First-principles data

Task: estimate the HSE06//r2SCAN+rVV10 result for the removal of one surface atom as ZrF4(g) on initially clean monoclinic ZrO<sub>2</sub>(-111) with 6.8 O per nm² each replaced by 2 F (1.33 nm² surface cell) (remark: not checked against measurements; an upper bound).
Answer: energy required for removal at the least strongly held site found, any ligands being taken from the surface 2.32 eV

Task: estimate the RPBE//r2SCAN+rVV10 result for the removal of one surface atom as SiBr(g) on Si<sub>0.5</sub>Ge<sub>0.5</sub>(100)-(2×1) with one H per dimer atom, after substituting Br for 6.5 H per nm² (1.23 nm² surface cell) (remark: not checked against measurements; an upper bound; one random arrangement of the alloy).
Answer: energy required for removal at the least strongly held site found, any ligands being taken from the surface 3.99 eV

Q: What does r2SCAN+rVV10 give for the removal of one surface atom as Ru(g) on ruthenium (0001) surface, bare before adsorption, with 4.0 × 10¹⁴ O atoms/cm² adsorbed (0.76 nm² surface cell) (remark: not checked against measurements; an upper bound)?
A: The energy required for removal at the least strongly held site found, any ligands being taken from the surface is 8.79 eV.

Task: estimate the r2SCAN+rVV10 result for the removal of one surface atom as Rh(g) on initially bare Rh(100), after adsorbing 13.9 O per nm² (1.15 nm² cell) (remark: not checked against measurements; a rebuilt layer, which a real surface needn't reach; an upper bound; its electronic state is in doubt; r2SCAN+rVV10's magnetism here may be an artefact).
Answer: energy required for removal at the least strongly held site found, any ligands being taken from the surface 8.04 eV